Computed values

| crystal | symmetry | case | functional | remark | maximum zone-center phonon frequency (no LO-TO splitting) [cm⁻¹] |
|---|---|---|---|---|---|
| SiSn | R-3m | - | PET-OMat-S (machine-learned potential) | without LO-TO splitting | 437 |
| TaNb2Mo2Rh | I4mm | at 4 GPa | PBEsol | without LO-TO splitting | 264 |
| RhSn2 | Fm-3m | +2% biaxial strain in the (001) plane, other dimensions held | PBEsol | without LO-TO splitting | 147 |
| ZrTiSi2 | Pmc21 | - | SevenNet-l3i5 (machine-learned potential) | without LO-TO splitting | 417 |
| Bi2Sb4O8S | P-1 | - | r2SCAN | without LO-TO splitting | 706 |
| Ga7NSb6 | I-4m2 | - | PBEsol | without LO-TO splitting | 280 |
| LaAgMgIn4 | P4/mmm | - | SOGGA | without LO-TO splitting | 208 |
| Cu2HgSnSTe3 | Cm | at 1.5 GPa | PET-OMat-S (machine-learned potential) | without LO-TO splitting | 287 |